DFT results

optPBE-vdW gives CaLaAuCu (P3m1) a volume per atom of 27.2 A^3/atom.